Simulation summary

1. Ba3Al4O9 (P-1), at 300 K: r2SCAN meta-GGA lattice thermal conductivity (κl) along [100] 2.3 W/(m K), lattice contribution to the b-axis thermal conductivity 2.6 W/(m K), lattice thermal conductivity κl in the c direction 2.9 W/(m K)
2. La3BiS6 (R-3), at 600 K: r2SCAN+rVV10 lattice thermal conductivity (κl) along [100] 1.5 W/(m K), lattice contribution to the b-axis thermal conductivity 1.5 W/(m K), lattice thermal conductivity κl in the c direction 1.3 W/(m K)
3. Nd2Be2SiO7 (No. 113), 600 K: r2SCAN meta-GGA lattice thermal conductivity (κl) along [100] 4.4 W/(m K), lattice contribution to the b-axis thermal conductivity 4.4 W/(m K), lattice thermal conductivity κl in the c direction 4.2 W/(m K)
4. CoMnTeO6 (No. 102), 300 K: r2SCAN+U lattice thermal conductivity 24 W/(m K), kL (no isotope scattering) 24 W/(m K), polycrystalline lattice thermal conductivity (100 nm grain size) 12 W/(m K), phonon thermal diffusivity 8.2 mm²/s, volumetric heat capacity at constant volume 2.90 MJ/(m³ K), heat-capacity-weighted anharmonic linewidth-to-frequency ratio in percent 0.80
5. NiMnS4 (No. 12), 600 K: r2SCAN+rVV10 (remark: metallic, and in good metals electrons carry most of the heat; the lattice part leaves out scattering by electrons, so may be too high) lattice thermal conductivity 17 W/(m K), kL (no isotope scattering) 17 W/(m K), polycrystalline lattice thermal conductivity (100 nm grain size) 12 W/(m K), phonon thermal diffusivity 7.1 mm²/s, volumetric heat capacity at constant volume 2.32 MJ/(m³ K), heat-capacity-weighted anharmonic linewidth-to-frequency ratio in percent 1.0
6. CdS (No. 186), 300 K: r2SCAN+rVV10 lattice thermal conductivity (κl) along [100] 9.1 W/(m K), lattice contribution to the b-axis thermal conductivity 9.1 W/(m K), lattice thermal conductivity κl in the c direction 8.7 W/(m K); vs experimental value: CdS (greenockite, P63mc): thermal conductivity 14 W/(m K) (in the basal plane); CdS (phase not stated): thermal conductivity 20 W/(m K) (along c, 300 K, impurities at least 1e16 cm-3)
7. BaZnS2 (No. 62), 300 K: r2SCAN+rVV10 lattice thermal conductivity (κl) along [100] 1.1 W/(m K), lattice contribution to the b-axis thermal conductivity 2.0 W/(m K), lattice thermal conductivity κl in the c direction 1.2 W/(m K)
8. ZnMnGeO4 (No. 62), 300 K: r2SCAN+U lattice thermal conductivity 3.2 W/(m K), kL (no isotope scattering) 3.3 W/(m K), polycrystalline lattice thermal conductivity (100 nm grain size) 2.5 W/(m K), phonon thermal diffusivity 1.2 mm²/s, volumetric heat capacity at constant volume 2.75 MJ/(m³ K), heat-capacity-weighted anharmonic linewidth-to-frequency ratio in percent 4.3
9. D-type Er2Si2O7, 600 K: r2SCAN meta-GGA lattice thermal conductivity 3.1 W/(m K), kL (no isotope scattering) 3.1 W/(m K), polycrystalline lattice thermal conductivity (100 nm grain size) 2.4 W/(m K), phonon thermal diffusivity 1.1 mm²/s, volumetric heat capacity at constant volume 2.91 MJ/(m³ K), heat-capacity-weighted anharmonic linewidth-to-frequency ratio in percent 4.0
10. Ca3InN3 (No. 63), 600 K: r2SCAN meta-GGA lattice thermal conductivity 2.7 W/(m K), kL (no isotope scattering) 2.7 W/(m K), polycrystalline lattice thermal conductivity (100 nm grain size) 2.0 W/(m K), phonon thermal diffusivity 1.2 mm²/s, volumetric heat capacity at constant volume 2.32 MJ/(m³ K), heat-capacity-weighted anharmonic linewidth-to-frequency ratio in percent 4.9
11. GaAlP2 (R3m), at 300 K: r2SCAN meta-GGA lattice thermal conductivity 55 W/(m K), kL (no isotope scattering) 56 W/(m K), polycrystalline lattice thermal conductivity (100 nm grain size) 18 W/(m K), phonon thermal diffusivity 32 mm²/s, volumetric heat capacity at constant volume 1.72 MJ/(m³ K), heat-capacity-weighted anharmonic linewidth-to-frequency ratio in percent 0.49
12. Mg2OSe (No. 59), 300 K: r2SCAN meta-GGA lattice thermal conductivity 7.7 W/(m K), kL (no isotope scattering) 8.0 W/(m K), polycrystalline lattice thermal conductivity (100 nm grain size) 5.6 W/(m K), phonon thermal diffusivity 3.3 mm²/s, volumetric heat capacity at constant volume 2.32 MJ/(m³ K), heat-capacity-weighted anharmonic linewidth-to-frequency ratio in percent 2.0
13. Cs4Pa3US12 (No. 229), 300 K: r2SCAN+rVV10 lattice thermal conductivity 3.3 W/(m K), kL (no isotope scattering) 3.3 W/(m K), polycrystalline lattice thermal conductivity (100 nm grain size) 2.7 W/(m K), phonon thermal diffusivity 2.4 mm²/s, volumetric heat capacity at constant volume 1.35 MJ/(m³ K), heat-capacity-weighted anharmonic linewidth-to-frequency ratio in percent 3.0
14. Hg2SnSe4 (No. 82), 300 K: r2SCAN+rVV10 lattice thermal conductivity (κl) along [100] 1.1 W/(m K), lattice contribution to the b-axis thermal conductivity 1.1 W/(m K), lattice thermal conductivity κl in the c direction 0.78 W/(m K)
15. AgAlTe2 (I-42d), at 300 K: r2SCAN+rVV10 lattice thermal conductivity (κl) along [100] 1.6 W/(m K), lattice contribution to the b-axis thermal conductivity 1.6 W/(m K), lattice thermal conductivity κl in the c direction 1.4 W/(m K)
16. Ba4RhSbO8 (No. 65), 300 K: r2SCAN meta-GGA lattice thermal conductivity 3.8 W/(m K), kL (no isotope scattering) 3.8 W/(m K), polycrystalline lattice thermal conductivity (100 nm grain size) 2.7 W/(m K), phonon thermal diffusivity 1.7 mm²/s, volumetric heat capacity at constant volume 2.22 MJ/(m³ K), heat-capacity-weighted anharmonic linewidth-to-frequency ratio in percent 3.4